Computed values

* gaseous Sc(OAc)3, name: tris(acetato)scandium: binary-encounter-Bethe (BEB) theory on G0W0 levels//ωB97X-D3(BJ) (remark: not checked against measurements) total electron ionization cross section at 12 eV 0.240 Å², total electron ionization cross section at 15 eV 2.07 Å², total electron ionization cross section at 20 eV 7.13 Å², total electron ionization cross section at 30 eV 15.4 Å², total electron ionization cross section at 50 eV 23.3 Å², total electron ionization cross section at 70 eV 25.9 Å²
* gaseous SiH3Cl, name: chlorosilane: binary-encounter-Bethe (BEB) theory on G0W0 levels//ωB97X-D3(BJ) (remark: not checked against measurements) total electron ionization cross section at 12 eV 0.0214 Å², total electron ionization cross section at 15 eV 0.920 Å², total electron ionization cross section at 20 eV 2.97 Å², total electron ionization cross section at 30 eV 5.71 Å², total electron ionization cross section at 50 eV 7.60 Å², total electron ionization cross section at 70 eV 7.79 Å²
* gaseous GaMe2(CF3), name: dimethyl(trifluoromethyl)gallium: binary-encounter-Bethe (BEB) theory on G0W0 levels//ωB97X-D3(BJ) (remark: not checked against measurements) total electron ionization cross section at 12 eV 0.229 Å², total electron ionization cross section at 15 eV 0.928 Å², total electron ionization cross section at 20 eV 3.58 Å², total electron ionization cross section at 30 eV 8.05 Å², total electron ionization cross section at 50 eV 12.4 Å², total electron ionization cross section at 70 eV 13.8 Å²
* gaseous YCl2(SH), name: dichloro(sulfanyl)yttrium: binary-encounter-Bethe (BEB) theory on G0W0 levels//ωB97X-D3(BJ) (remark: not checked against measurements) total electron ionization cross section at 12 eV 0.567 Å², total electron ionization cross section at 15 eV 3.22 Å², total electron ionization cross section at 20 eV 7.19 Å², total electron ionization cross section at 30 eV 11.9 Å², total electron ionization cross section at 50 eV 15.2 Å², total electron ionization cross section at 70 eV 15.6 Å²
* gaseous ZrCl4(NMe3), name: tetrachloro(trimethylamine)zirconium: binary-encounter-Bethe (BEB) theory on G0W0 levels//ωB97X-D3(BJ) (remark: not checked against measurements) total electron ionization cross section at 12 eV 0.390 Å², total electron ionization cross section at 15 eV 3.93 Å², total electron ionization cross section at 20 eV 10.8 Å², total electron ionization cross section at 30 eV 20.3 Å², total electron ionization cross section at 50 eV 27.8 Å², total electron ionization cross section at 70 eV 29.1 Å²
* gaseous SiF3(OiPr), name: trifluoro(isopropoxy)silane: binary-encounter-Bethe (BEB) theory on G0W0 levels//ωB97X-D3(BJ) (remark: not checked against measurements) total electron ionization cross section at 12 eV 0.00945 Å², total electron ionization cross section at 15 eV 0.581 Å², total electron ionization cross section at 20 eV 3.09 Å², total electron ionization cross section at 30 eV 8.02 Å², total electron ionization cross section at 50 eV 12.9 Å², total electron ionization cross section at 70 eV 14.6 Å²
* gaseous SbO2(OH), name: hydroxodioxoantimony: binary-encounter-Bethe (BEB) theory on G0W0 levels//ωB97X-D3(BJ) (remark: not checked against measurements) total electron ionization cross section at 12 eV 0.0515 Å², total electron ionization cross section at 15 eV 0.880 Å², total electron ionization cross section at 20 eV 2.72 Å², total electron ionization cross section at 30 eV 5.44 Å², total electron ionization cross section at 50 eV 8.00 Å², total electron ionization cross section at 70 eV 8.78 Å²
* gaseous BH3(OMe2), name: (dimethyl ether)trihydridoboron: binary-encounter-Bethe (BEB) theory on G0W0 levels//ωB97X-D3(BJ) (remark: not checked against measurements) total electron ionization cross section at 12 eV 0.267 Å², total electron ionization cross section at 15 eV 1.25 Å², total electron ionization cross section at 20 eV 3.60 Å², total electron ionization cross section at 30 eV 7.28 Å², total electron ionization cross section at 50 eV 10.3 Å², total electron ionization cross section at 70 eV 11.0 Å²